r2SCAN meta-GGA run on rhombohedral Mg2Cu3SbO6 (R-3c, rhombohedral), calculated at 600 K finished: lattice thermal conductivity within one 100 nm grain (a) = 4.0 W/(m K), lattice thermal conductivity within one 100 nm grain (b) = 4.0 W/(m K), lattice thermal conductivity within one 100 nm grain (c) = 5.8 W/(m K)
r2SCAN meta-GGA run on orthorhombic MoTbB4 (Pbam, orthorhombic), calculated at 600 K finished: lattice thermal conductivity within one 100 nm grain (a) = 7.1 W/(m K), lattice thermal conductivity within one 100 nm grain (b) = 6.5 W/(m K), lattice thermal conductivity within one 100 nm grain (c) = 7.3 W/(m K)
r2SCAN+rVV10 run on tetragonal SnMnTl2Te4 (I-42m, tetragonal), calculated at 300 K finished: lattice thermal conductivity within one 100 nm grain (a) = 0.23 W/(m K), lattice thermal conductivity within one 100 nm grain (b) = 0.23 W/(m K), lattice thermal conductivity within one 100 nm grain (c) = 0.59 W/(m K)
r2SCAN meta-GGA run on 6H-perovskite MgBa3Sb2O9, calculated at 300 K finished: lattice thermal conductivity within one 100 nm grain (a) = 2.5 W/(m K), lattice thermal conductivity within one 100 nm grain (b) = 2.5 W/(m K), lattice thermal conductivity within one 100 nm grain (c) = 2.7 W/(m K)
r2SCAN meta-GGA run on LaAuO3 (Pbcm), at 300 K finished: lattice thermal conductivity within one 100 nm grain (a) = 3.2 W/(m K), lattice thermal conductivity within one 100 nm grain (b) = 3.8 W/(m K), lattice thermal conductivity within one 100 nm grain (c) = 6.7 W/(m K)
r2SCAN+U run on sarcopside-type nickel(II) phosphate, calculated at 300 K finished: lattice thermal conductivity within one 100 nm grain (a) = 4.4 W/(m K), lattice thermal conductivity within one 100 nm grain (b) = 6.5 W/(m K), lattice thermal conductivity within one 100 nm grain (c) = 5.0 W/(m K)
r2SCAN meta-GGA run on monoclinic Tb3Si2S8I (C2/c, monoclinic), calculated at 300 K finished: lattice thermal conductivity within one 100 nm grain (a) = 0.54 W/(m K), lattice thermal conductivity within one 100 nm grain (b) = 0.68 W/(m K), lattice thermal conductivity within one 100 nm grain (c) = 0.76 W/(m K)
r2SCAN+rVV10 run on tetragonal BiCa2 (I4/mmm, tetragonal), calculated at 600 K finished: lattice thermal conductivity within one 100 nm grain (a) = 1.2 W/(m K), lattice thermal conductivity within one 100 nm grain (b) = 1.2 W/(m K), lattice thermal conductivity within one 100 nm grain (c) = 0.81 W/(m K)
r2SCAN+U run on monoclinic molybdenum ferrite (C2/m, monoclinic), calculated at 300 K finished: lattice thermal conductivity within one 100 nm grain (a) = 9.3 W/(m K), lattice thermal conductivity within one 100 nm grain (b) = 9.4 W/(m K), lattice thermal conductivity within one 100 nm grain (c) = 10 W/(m K)
r2SCAN+rVV10 run on orthorhombic Ta2Sb2S7 (Imm2, orthorhombic), calculated at 300 K finished: lattice thermal conductivity within one 100 nm grain (a) = 4.2 W/(m K), lattice thermal conductivity within one 100 nm grain (b) = 1.2 W/(m K), lattice thermal conductivity within one 100 nm grain (c) = 0.41 W/(m K)
r2SCAN meta-GGA run on Ba2Mg2CuP3 (P63/mmc), at 300 K finished: lattice thermal conductivity within one 100 nm grain (a) = 2.6 W/(m K), lattice thermal conductivity within one 100 nm grain (b) = 2.6 W/(m K), lattice thermal conductivity within one 100 nm grain (c) = 1.2 W/(m K)
r2SCAN+U run on monoclinic FeLi3K2O4 (P2_1/c, monoclinic), calculated at 300 K finished: lattice thermal conductivity within one 100 nm grain (a) = 1.8 W/(m K), lattice thermal conductivity within one 100 nm grain (b) = 1.5 W/(m K), lattice thermal conductivity within one 100 nm grain (c) = 1.6 W/(m K)